Simulation summary

orthorhombic Cs₂Ni₃Se₄ [Ibam, No. 72]
functional: r²SCAN
V/N: 26 Å³ per atom

Mg2RuBr6 [P-31m]
functional: r²SCAN
V/N: 27 Å³ per atom